Crystal & Space group & System & Functional & Calculated energy gap between occupied and unoccupied states [eV] \\
\hline
Cu2CdGeS2Se2 & C2 & Zn substituting for Cu, 1 in 8 & hybrid DFT (HSE06) & 0.000 \\
ordered Ga$_{0.8}$Al$_{0.2}$As$_{0.2}$Sb$_{0.8}$ & Imm2 & neutral Al-on-Sb antisite defect (site 1 of 4), 30-atom simulation cell & hybrid DFT (HSE06) & 0.000 \\
rock-salt SnTe & - & Ni dopant on a Sn site, substitution level 1/16 & AM05 & 0.000 \\
ordered In$_{0.125}$Ga$_{0.875}$As$_{0.375}$Sb$_{0.625}$ & Pm & neutral Ga vacancy (site 4 of 7), 32-atom simulation cell & DFT-PBEsol & 0.000 \\